First-principles data

ringwoodite (magnesium orthosilicate), Cu-on-Si substitution, 1 out of 8 | DFT-HSE06 (remark: doubtful: it includes the strain energy of another functional's geometry) | ΔE_sub: 10.77 eV
calcium gallate (CaGa₂O₄) (space group Fd3̄m, cubic), Cd-on-Ca substitution, 1 out of 4 | optB86b-vdW (remark: doubtful: it includes the strain energy of another functional's geometry) | ΔE_sub: 3.70 eV